3C-silicon carbide [F-43m], defect pair of an Al dopant on a Si site and an Al dopant on a Si site, in its lowest form at each charge
functional: HSEsol
remark: not checked against measurements
V_rel (q = -1, E_F = VBM): 7.3 Å^3
relaxation volume of the defect with charge -1, electron chemical potential at the CBM: 7.7 Å^3
min. slope of formation energy vs. (001) biaxial tensile strain across orientational variants of the defect, q = -1, E_F = VBM: -170 meV/%
maximum dE_f/dε over defect orientations for biaxial tensile strain in the (001) plane, q = -1, E_F at the VBM: -86 meV/%
minimum ∂E_form/∂ε over orientations, uniaxial tension along [110] with lateral relaxation, charge state -1, Fermi level at E_v: -95 meV/%
maximum strain derivative of the defect formation energy over orientations, uniaxial tension along [110], charge state -1, Fermi level at the VBM: 3 meV/%

monoclinic HfO2 [P21/c], Sc on Hf's site next to interstitial H, in its lowest form at each charge
functional: DD-r2SCAN
remark: not checked against measurements
defect relaxation volume for q = 0: -0.1 Å^3
slope of the defect formation energy versus biaxial strain in the (001) plane (tensile positive) for charge state 0: -44 meV/%
dE_f/dε (uniaxial stress ∥ [100], tensile ε > 0, q = 0): -16 meV/%

GaN (gallium nitride), defect pair of a Mg dopant on a Ga site and a Mn dopant on a Ga site, in its lowest form at each charge
functional: DFT-HSE06
remark: not checked against measurements
defect relaxation volume for q = 0: 2.1 Å^3
slope of the defect formation energy versus biaxial strain in the (001) plane (tensile positive) for charge state 0: -91 meV/%
lowest slope of formation energy vs. tensile strain among defect orientations, uniaxial stress along [100], charge 0: -69 meV/%
strain derivative of the defect formation energy for uniaxial stress along [100] (tensile strain positive), charge state 0, maximum over defect orientations: -12 meV/%

MoP (molybdenum phosphide) [P-6m2], N interstitial defect, most stable site, N next to 1 P and 3 Mo, host P displaced off the lattice sites
functional: DFT-r2SCAN
remark: rough, from a coarse k-mesh
relaxation volume: 12.4 Å^3

zinc-blende GaAs [F-43m], Ga on As's site next to interstitial H, in its lowest form at each charge
functional: DFT-r2SCAN
remark: the spin is unsure
V_rel (q = +1, E_F = VBM): 13.1 Å^3
relaxation volume of the defect with charge +1, electron chemical potential at the CBM: 30.9 Å^3
min. slope of formation energy vs. (001) biaxial tensile strain across orientational variants of the defect, q = +1, E_F = VBM: -68 meV/%
maximum dE_f/dε over defect orientations for biaxial tensile strain in the (001) plane, q = +1, E_F at the VBM: -68 meV/%
minimum ∂E_form/∂ε over orientations, uniaxial tension along [110] with lateral relaxation, charge state +1, Fermi level at E_v: -77 meV/%
maximum strain derivative of the defect formation energy over orientations, uniaxial tension along [110], charge state +1, Fermi level at the VBM: 10 meV/%

CuAu-I ordered InGaAs2, Cr dopant on a Ga site, an ordered alloy, in its lowest form at each charge
functional: DFT-HSE06
remark: not checked against measurements
V_rel (q = -1, E_F = VBM): 2.8 Å^3
relaxation volume of the defect with charge -1, electron chemical potential at the CBM: -13.8 Å^3
dE_f/dε_∥ ((001) biaxial strain, tension positive, charge state -1, E_F = E_VBM): -52 meV/%
sensitivity of the formation energy to tensile strain along [100] of the tetragonal unit cell with transverse directions stress-free, charge state -1, E_F = VBM: -26 meV/%

monoclinic ZrO2 [P21/c], Ga on Zr's site next to Ga on Zr's site, in its lowest form at each charge
functional: DD-r2SCAN
remark: not checked against measurements
V_rel (q = -2, E_F = VBM): 0.4 Å^3
relaxation volume of the defect with charge -2, electron chemical potential at the CBM: -0.2 Å^3
dE_f/dε_∥ ((001) biaxial strain, tension positive, charge state -2, E_F = E_VBM): 165 meV/%
strain coefficient of the formation energy for uniaxial stress along [100], tension positive, charge state q = -2, E_F = VBM: -62 meV/%

wurtzite AlN [P63mc], C on N's site next to Hf on Al's site, in its lowest form at each charge
functional: DFT-HSE06
remark: not checked against measurements
V_rel (q = +1, E_F = VBM): 10.8 Å^3
relaxation volume of the defect with charge +1, electron chemical potential at the CBM: 17.8 Å^3
dE_f/dε_∥ ((001) biaxial strain, tension positive, charge state +1, E_F = E_VBM): -231 meV/%
strain coefficient of the formation energy for uniaxial stress along [100], tension positive, charge state q = +1, E_F = VBM: -82 meV/%

alpha-Al2O3 [R-3c], F on O's site next to Zr on Al's site, in its lowest form at each charge
functional: DFT-r2SCAN
remark: not checked against measurements
V_rel (q = -1, E_F = VBM): 16.1 Å^3
relaxation volume of the defect with charge -1, electron chemical potential at the CBM: 8.1 Å^3

sinoite (disilicon dinitride oxide), defect pair of a B dopant on a Si site and an O-on-N antisite defect, in its lowest form at each charge
functional: DD-r2SCAN
remark: not checked against measurements
V_rel (q = +1, E_F = VBM): -7.9 Å^3
relaxation volume of the defect with charge +1, electron chemical potential at the CBM: 2.2 Å^3

zinc-blende ZnS [F-43m], Na on Zn's site next to a vacancy of S, in its lowest form at each charge
functional: DFT-HSE06
remark: not checked against measurements
V_rel (q = -1, E_F = VBM): -13.8 Å^3
relaxation volume of the defect with charge -1, electron chemical potential at the CBM: -23.9 Å^3
dE_f/dε_∥ ((001) biaxial strain, tension positive, charge state -1, E_F = E_VBM): 53 meV/%
minimum ∂E_form/∂ε over orientations, uniaxial tension along [110] with lateral relaxation, charge state -1, Fermi level at E_v: 7 meV/%
maximum strain derivative of the defect formation energy over orientations, uniaxial tension along [110], charge state -1, Fermi level at the VBM: 47 meV/%

bixbyite indium oxide, defect pair of a N dopant on an O site and a Zn dopant on an In site, in its lowest form at each charge
functional: DFT-r2SCAN
remark: not checked against measurements
V_rel (q = +3, E_F = VBM): 10.7 Å^3
relaxation volume of the defect with charge +3, electron chemical potential at the CBM: 26.9 Å^3